Computed values

Calculations on a surface Hf atom (bonded to 6 O, and to Cl of the adsorbate; 1.1 Å below the adsorbate-free surface's top heavy atom; Hf-O 1.96 to 2.26 Å, Hf-adsorbate Cl 2.83 Å) beside intact adsorbed SiCl4 on hydroxylated m-HfO2(001) at a bridging OH coverage of 7.6 nm⁻² (0.95 nm⁻² coverage) with HSE06 ΔSCF on r²SCAN+rVV10 geometries (remark: its lab check passed, but had no case like this; less sure for a transition metal in a compound) yield a Hf 4f7/2 relative binding energy (substrate line set to zero) of 0.01 eV.